Simulation summary

We ran DFT (PBE) on minrecordite (ZnCaC2O6) and found that its electron band mass is 1.00 mₑ.